Simulation summary

rSCAN run on HfO2Se2Zr (Pmm2, no. 25) finished: effective mass of electrons = 0.28 m₀
LDA run on BaK2GeSSe3 (P1), on the lattice of BaAg2GeSSe3 finished: effective mass of electrons = 0.42 m₀
r2SCAN run on BeCd5Te6 (P3m1, no. 156), under biaxial strain of -1.2% in the (11-20) plane finished: effective mass of electrons = 0.12 m₀
r2SCAN run on Cd2Mg3S6Zn (P-4m2, no. 115) finished: effective mass of electrons = 0.24 m₀
LDA run on Ba2Sr2Se3Te (I4/mmm), at 8 GPa finished: effective mass of electrons = 0.31 m₀
PBEsol+D3(BJ) run on C4H5BrClN3 (P-1), at 1 GPa (remark: doubtful) finished: effective mass of electrons = 4.80 m₀
MVS run on PtS4Sn (Pma2, no. 28) finished: effective mass of electrons = 0.76 m₀
r2SCAN run on Al6As6GaN (Cm, no. 8) finished: effective mass of electrons = 0.18 m₀
PBEsol run on SrHfSb2O8 (P-3m1) finished: effective mass of electrons = 0.40 m₀
r2SCAN run on B3CsS5 (P1, no. 1), +1.5% uniaxial deformation along [100] finished: effective mass of electrons = 1.12 m₀
r2SCAN-L run on thortveitite-type Ge2In2O7 (C2/m, no. 12), applied [001]–[010] shear of +3% finished: effective mass of electrons = 0.25 m₀
HSE06 run on Ge3NiPt2Zr3 (P3m1, no. 156), keeping the Ti3Pt2NiGe3 lattice finished: effective mass of electrons = 0.91 m₀
r2SCAN+D3(BJ) run on I6MgSr2 (C2/m, no. 12) finished: effective mass of electrons = 0.42 m₀
HSE06 run on GeSi5 (P2/c, no. 13) (remark: doubtful) finished: effective mass of electrons = 0.31 m₀
mBJ run on AsCsS3 (Immm, no. 71) finished: effective mass of electrons = 2.20 m₀
HSE06+D3 run on C16H12Te2 (P21/c) (remark: doubtful) finished: effective mass of electrons = 7.62 m₀
HSE06 run on AsRbZn (P63/mmc, no. 194) finished: effective mass of electrons = 0.09 m₀
HSE06 run on Mg3S2Se4Zn3 (P3m1, no. 156), under 2 GPa pressure finished: effective mass of electrons = 0.19 m₀
HSE06+D3(BJ) run on C2H4Se2 (Pna21, no. 33) finished: effective mass of electrons = 2.09 m₀
LDA run on FNa3Te (Pm-3m, no. 221), under biaxial strain of +1% in the (001) plane finished: effective mass of electrons = 0.22 m₀
LDA run on GeHF3 (P63), at 8 GPa (remark: doubtful) finished: effective mass of electrons = 2.53 m₀
PBEsol run on Zn2Ga3AlO8 (R-3m), +1.8% shear strain between [1-100] and [0001] finished: effective mass of electrons = 0.26 m₀
MS-PBEl run on AgGaTe2 (I-42d), +1% biaxial strain in the (001) plane finished: effective mass of electrons = 0.05 m₀
HSE06 run on BrCl14P3 (I4/m, no. 87) finished: effective mass of electrons = 0.67 m₀